1. AlAgMg$_{5}$ in C2/c: r2SCAN ΔE$_{f}$ 0.0 eV per atom
2. HoRbS$_{2}$ in R-3m: r²SCAN+rVV10 electron effective mass for density of states calculations 1.3 m_0, effective density of states in the conduction band at 300 K 3.8e+19 cm^-3, spacing of the two lowest CBs 2.68 eV, hole mass 0.85 m_0, valence band DOS mass 1.7 m_0, effective density of states in the valence band at 300 K 5.8e+19 cm^-3
3. Sr2PtIn2 in C2/m: r2SCAN C$_{46}$ 4.3 GPa
4. Hf2MoSn in P4/mmm: r2SCAN size of the Mo NMR quadrupolar coupling C$_{Q}$ 5.40 MHz, highest nuclear quadrupole resonance frequency of molybdenum 1.62 MHz, principal component of the electric field gradient at the tin site -2.41 ×10²¹ V/m², EFG asymmetry parameter η at the Sn site 0.00
5. Zn2SbBr in I-42d: r²SCAN+rVV10 E$_{hull}$ 77 meV atom⁻¹, E$_{coh}$ 2.24 eV per atom, density 4.97 g/cm^3, formation energy with SOC -0.328 eV per atom
6. Ga$_{2}$Bi$_{2}$Cs$_{2}$O$_{7}$ in P-3m1: r2SCAN ΔE$_{f}$ -1.7 eV per atom
7. GaPdY$_{2}$ in P2$_{1}$/m: r2SCAN real permittivity ε′ at 633 nm -6.9, imaginary permittivity ε″ at 633 nm 13
8. C$_{11}$H$_{11}$ClO$_{3}$ in P2$_{1}$: r²SCAN+rVV10 modulus of rigidity 4.0 GPa, tensile modulus 10.7 GPa, Poisson's ratio 0.34, density 1.47 g/cm^3, bulk modulus under hydrostatic loading 10.5 GPa, elastic anisotropy index Aᵁ 5.6
9. YPt3Ga4 in P4/mmm: r2SCAN B$_{0}$ 134 GPa
10. BiAu$_{3}$Sr$_{4}$ in I4/mmm: r2SCAN DOS at the Fermi level (SOC included) 0.45 per eV per atom
11. SnHgRb$_{2}$Br$_{6}$ in R-3: HSE06 calculated bandgap 1.1 eV
12. Ag$_{2}$RhY in P4/mmm: r2SCAN interband imaginary permittivity ε″ at 3 eV 19, interband imaginary permittivity ε″ at 5 eV 3.4